Calculated properties

(100) PdAl$_2$ surface (space group Fm$\bar{3}$m), top layer 2 Al, then Pd
functional: r²SCAN
work function: 3.81 eV

monoclinic zirconia (space group P2$_1$/c), substitutional chlorine impurity at the oxygen site adjacent to a substitutional nitrogen impurity at the oxygen site
functional: r²SCAN
remark: the host may rearrange around Cl_O–N_O(+2)
transition level ε(+3/+2) measured from the VBM: 1.05 eV
transition level ε(+2/0) measured from the VBM: 1.10 eV

diselenium pentoxide (Se$_2$O$_5$) (space group P2$_1$/c), (100) surface plane, top layer 2 O, then 3 O, from the bulk band edges
functional: r²SCAN+rVV10
ionization potential (IP): 8.50 eV

(001) Ag$_2$CdZn$_3$Ga$_2$S$_8$ surface (space group P1), top layer S, then CdZn and, on the other side, top layer AgGaS$_2$, then S
functional: r²SCAN
average surface energy of the two slab faces: 0.44 J/m²
average of the principal surface stresses (mean of both faces, tension positive): 0.3 N/m